DFT results

crystal & symmetry & case & method & result & experiment \\
\hline
ordered Mg₀.₅Cd₀.₅Se & I4̄2d & - & r2SCAN+rVV10 & magnetic moment per atom 0.00 μ_B/atom & - \\
CaPd₂AsP & I4/mmm & - & r2SCAN meta-GGA & lowest E_f (antisite pair) 1.11 eV & - \\
BaFeF4 & Cmc21 & neutral Fe vacancy & r2SCAN meta-GGA & change in net magnetic moment per vacancy 4.53 Bohr magnetons & - \\
B3 ZnO & - & - & HSE06 hybrid DFT & magnetic moment per atom 0.00 μ_B/atom & ZnO (P63mc): saturation moment per atom = 0.0045 μB (298 K, defect-induced magnetism, 480 nm thick film, maximum versus thickness; bulk is diamagnetic, SQUID magnetometry) \\
C15 CaIr₂ (1 0 0) surface & Fd3̄m & - & r2SCAN meta-GGA & γ_surf 1.80 J/m^2 & - \\
Ta2NbC2 & C2/c & - & r2SCAN meta-GGA & theoretical density 12.28 g/cm³; E_hull (compound itself excluded from the hull) 53 meV per atom; cohesive energy E_c 8.13 eV per atom; total density of states (TDOS) at E_F 0.33 per eV per atom & - \\
Sr₂₃BeHf₄O₃₂ & Cm & - & a learned potential, harmonic, on a structure that the potential relaxed and DFT didn't & minimum optical mode frequency at Γ from a machine-learning force field (MLFF, imaginary modes negative) 67 1/cm; highest Γ-point phonon frequency without LO-TO splitting (machine-learning potential) 847 1/cm; lowest phonon frequency at cell-doubling wavevectors from a machine-learning potential (negative if imaginary) 44 1/cm; imaginary soft-mode frequency from an ML potential (most negative value, 0 if none) 0 1/cm; maximum phonon frequency (machine-learning potential) 862 1/cm; mean phonon frequency ⟨ω⟩ (MLIP) 275 1/cm & - \\
La3Au7Ge4 & C2/m & (100) surface & r2SCAN meta-GGA & adsorption energy of intact NH₃ (r²SCAN) -0.94 eV & - \\